Simulation summary

At the HSE06 on r2SCAN geometries level, an extra Ta atom in amorphous Si3N4 (charge 0, mean over cells' lowest sites) (remark: not checked against measurements; a learned potential made the glass; the guest binds to a flaw of the glass in some cells; charge or spin leaves the guest in some cells) shows an insertion energy relative to an isolated Ta atom of -6.05 eV.

At the HSE06 on r2SCAN geometries level, an extra Ti atom in amorphous SiOₓ with x = 1.5 (charge +1, Fermi level at mid-gap, mean over cells' lowest sites) (remark: not checked against measurements; the glass is a bond-switching model; charge or spin leaves the guest in some cells; the glass settled further in some cells) shows an insertion energy relative to an isolated Ti atom of -2.59 eV.

According to PBEsol on rescaled r2SCAN geometries, the C interstitial in Ta$_{4}$N$_{3}$ in #139 (ground-state site, C–Ta coordination number 6, carbon uptake from CH$_{4}$ with H$_{2}$ evolution) (remark: not checked against measurements) has an E$_{sol}$ (no ZPE) of 0.80 eV and an E$_{sol}$ incl. r2SCAN ZPE of 0.27 eV.

According to PBEsol on rescaled r2SCAN geometries, O bound to the Ti vacancy in TiC in #225 (O in a Ti vacancy surrounded by 5 Ti and 2 C, C host atoms displaced from ideal sites, vacancy creation included, O supplied by H$_{2}$O decomposition to H$_{2}$, removed Ti to pure Ti) (remark: not checked against measurements) has an E$_{sol}$ (no ZPE) of 3.60 eV and an E$_{sol}$ incl. r2SCAN ZPE of 3.38 eV.

At the r2SCAN+rVV10 level, one CH4 molecule in amorphous phase of As$_{2}$Se$_{3}$ (energetically preferred site in one glass model, centered 2.63 Å from the nearest atom of the unperturbed network, closest approach H–Se at 2.70 Å) (remark: not checked against measurements; a learned potential made the glass) shows a solution energy E$_{sol}$ (gas-phase reference, negative = bound) of -0.01 eV and a zero-point vibrational energy (ZPVE) correction to the solution energy of 0.06 eV.

According to RPBE on r2SCAN geometries, V on Ti's site in Ti2CN in I41/amd (an ordered alloy) (remark: not checked against measurements) has a V impurity formation energy, referenced to bulk V and bulk Ti of 1.21 eV.

At the r2SCAN meta-GGA level, Sb on Al's site in Al3Sc in Pm-3m (rich limits set by the pure elements or spontaneous vacancies, ignoring other compounds) (remark: not checked against measurements) shows a defect formation energy of dissolved Sb, Al-rich chemical potentials, bulk Sb reference of 0.90 eV and a defect formation energy of dissolved Sb, Sc-rich chemical potentials, bulk Sb reference of 0.25 eV.

At the RPBE on r2SCAN geometries level, a substitutional Ir atom in Os in #194 (remark: not checked against measurements) shows a solution energy of Ir relative to bulk Ir of -0.03 eV.

At the r2SCAN+rVV10 on r2SCAN geometries level, amorphous GeSe with one added Al atom (+2 charge state, Fermi level at the middle of the gap, averaged over supercells using the most stable site in each) (remark: not checked against measurements; a learned potential made the glass; charge or spin leaves the guest in some cells) shows a solution energy relative to bulk Al of -0.58 eV and an insertion energy relative to an isolated Al atom of -4.32 eV.

At the optB86b-vdW on r2SCAN geometries level, the Ta interstitial in RhSi in #62 (remark: not checked against measurements; it pushes an atom of Rh off its site) shows a solution energy of Ta relative to bulk Ta of 3.61 eV.

According to RPBE on r2SCAN geometries, amorphous Cu$_{50}$Zr$_{50}$ with one added Pd atom (relaxed from the largest voids, site-averaged) (remark: not checked against measurements; a learned potential made the glass) has a solution energy relative to bulk Pd of -0.73 eV.

According to PBEsol on r2SCAN geometries, In on N's site in Ti2AlN in P63/mmc (remark: not checked against measurements) has an E$_{sol}$(In) vs. bulk In and N$_{2}$ of 10.61 eV.

According to PBEsol on r2SCAN geometries, an extra W atom in amorphous HfO2 (charge +3, Fermi level at mid-gap, mean over cells' lowest sites) (remark: not checked against measurements; a learned potential made the glass; this method may prefer other sites) has a solution energy relative to bulk W of 1.92 eV and an insertion energy relative to an isolated W atom of -7.22 eV.

According to HSE06 on r2SCAN geometries, amorphous GeS$_{2}$ with one added Na atom (+1 charge state, Fermi level at the middle of the gap, averaged over supercells using the most stable site in each) (remark: not checked against measurements; a learned potential made the glass; the guest binds to a flaw of the glass in some cells; the glass settled further in some cells) has an insertion energy relative to an isolated Na atom of -2.83 eV.

At the r2SCAN meta-GGA level, a substitutional Pd atom in Ta in #229 (remark: not checked against measurements) shows a solution energy of Pd relative to bulk Pd of -0.78 eV.

According to DD-PBE0 on r2SCAN geometries, Au_i in a-SiCN:H ([H] = 39 at.%) (+1 charge state, Fermi level at the middle of the gap, averaged over supercells using the most stable site in each) (remark: not checked against measurements; the glass is a bond-switching model) has an insertion energy relative to an isolated Au atom of -0.78 eV.

According to r2SCAN+rVV10 on rescaled r2SCAN geometries, interstitial S in RuO2 in P42/mnm (most stable site, S next to 3 O, host Ru displaced off the lattice sites, S taken from S2 gas) (remark: not checked against measurements; run without spin, though r2SCAN would give the crystal moments) has an E$_{sol}$ (no ZPE) of 2.75 eV and an E$_{sol}$ incl. r2SCAN ZPE of 2.85 eV.

According to optB86b-vdW on r2SCAN geometries, Cr on the Mo site in MoP in #187 (chemical potentials bounded by the elemental phases or spontaneous vacancy formation, competing compounds not considered) (remark: not checked against measurements) has a defect formation energy of dissolved Cr, Mo-rich chemical potentials, bulk Cr reference of 0.54 eV and a defect formation energy of dissolved Cr, P-rich chemical potentials, bulk Cr reference of -0.83 eV.

At the DD-PBE0 on r2SCAN geometries level, amorphous Si$_{2}$N$_{2}$O with one added Ir atom (q = 0, average of the lowest-energy sites of the cells) (remark: not checked against measurements; a learned potential made the glass; the guest binds to a flaw of the glass in some cells) shows an insertion energy relative to an isolated Ir atom of -4.11 eV.

According to DD-PBE0 on r2SCAN geometries, an extra Zn atom in amorphous Si2N2O (charge 0, mean over cells' lowest sites) (remark: not checked against measurements; a learned potential made the glass; the guest binds to a flaw of the glass in some cells; the glass settled further in some cells) has an insertion energy relative to an isolated Zn atom of -0.39 eV.

According to r2SCAN meta-GGA, N bound to the Hf vacancy in HfB$_{2}$ in #191 (N neighboring 2 B, incl. Hf vacancy formation, μ_N from N$_{2}$(g), μ_Hf from pure Hf) (remark: not checked against measurements) has an E$_{sol}$ (no ZPE) of 7.34 eV and a dissolution energy including zero-point vibrational energy of 7.37 eV.

According to optB86b-vdW on r2SCAN geometries, Pd on Ru's site in Ru2Al3 in I4/mmm (rich limits set by the pure elements or spontaneous vacancies, ignoring other compounds) (remark: not checked against measurements) has a defect formation energy of dissolved Pd, Ru-rich chemical potentials, bulk Pd reference of -0.39 eV and a defect formation energy of dissolved Pd, Al-rich chemical potentials, bulk Pd reference of -2.06 eV.

According to RPBE on r2SCAN geometries, Ca on the Ni site in NiSi in #62 (chemical potentials bounded by the elemental phases or spontaneous vacancy formation, competing compounds not considered) (remark: not checked against measurements) has a defect formation energy of dissolved Ca, Ni-rich chemical potentials, bulk Ca reference of 4.04 eV and a defect formation energy of dissolved Ca, Si-rich chemical potentials, bulk Ca reference of 3.11 eV.

At the r2SCAN+rVV10 on r2SCAN geometries level, Ni_i in a-SiCN:H ([H] = 21 at.%) (+1 charge state, Fermi level at the middle of the gap, averaged over supercells using the most stable site in each) (remark: not checked against measurements; the glass is a bond-switching model; the guest binds to a flaw of the glass in some cells; the glass settled further in some cells) shows a solution energy relative to bulk Ni of 1.23 eV and an insertion energy relative to an isolated Ni atom of -3.62 eV.